Calculations on a Hf atom (in a molecule with no bond to the surface; bonded to 3 N and 5 C) of intact adsorbed HfCp(NMe2)3 on β-Si3N4(0001) slab terminated by 6.0 NH2 and 6.0 NH per square nanometer of surface (areal coverage of 0.67 per square nanometer) with r2SCAN+rVV10 yield a minimum bond distance r_min(Hf–N) of 2.03 Å, a longest Hf-N bond distance of 2.06 Å, a minimum bond distance r_min(Hf–C) of 2.50 Å, a longest Hf-C bond distance of 2.56 Å and a Δz above the uppermost heavy atom of the adsorbate-free surface of 4.1 Å.